Ti3Sn (Pm-3m), -0.8% isotropic strain within the (001) plane | HSE12s (remark: doubtful) | mean Fermi velocity 2.300 10⁵ m/s
LuYAsSb (R3m) | HSE06 (remark: without LO-TO splitting) | top optical phonon 185 cm-1